Calculated properties

Task: estimate the RPBE result for trigonal MgCdSe$_{2}$ (P3m1).
Answer: calculated min. direct gap 1.479 eV